DFT results

TlMgCl₃ in #194 by r2SCAN+rVV10 -> net magnetization 0.0 μ_B/atom
K₄B₃N₃ in #150 by DFT (r2SCAN) -> net magnetization 0.0 μ_B/atom
BaSnF₅ in #139 by DFT (r2SCAN) -> net magnetization 0.0 μ_B/atom
rhombohedral BN by r2SCAN+D4 -> net magnetization 0.0 μ_B/atom
MgCdPb in P4mm by DFT (r2SCAN) -> net magnetization 0.0 μ_B/atom
Na₂PdSe₂ in #36 by DFT (r2SCAN) -> net magnetization 0.0 μ_B/atom
rocksalt NbC in #225 by r2SCAN+rVV10 -> net magnetization 0.0 μ_B/atom
LiBF₄ in #4 by DFT (r2SCAN) -> net magnetization 0.0 μ_B/atom
Y2Zn3P4 in P3m1 by DFT (r2SCAN) -> net magnetization 0.0 μ_B/atom
LaNiGe in P-6m2 by DFT (r2SCAN) -> net magnetization 0.0 μ_B/atom
Li₂CN₂ in #139 by HSE06+D3 -> net magnetization 0.0 μ_B/atom
Cd₃Ga₄MoO₁₂ in #206 by DFT (r2SCAN) -> net magnetization 0.0 μ_B/atom
MoSi₂P₂Te₂ in #187 by r2SCAN+rVV10 -> net magnetization 0.0 μ_B/atom
Nd₂Ti₂O₅Se₂ in #65 by DFT (r2SCAN) (remark: 4f moments left out) -> net magnetization 0.0 μ_B/atom
Na2RuPdAs2 in P4/nmm by DFT (r2SCAN) -> net magnetization 0.0 μ_B/atom
LiMgRuGa in F-43m by DFT (PBE) -> net magnetization 0.0 μ_B/atom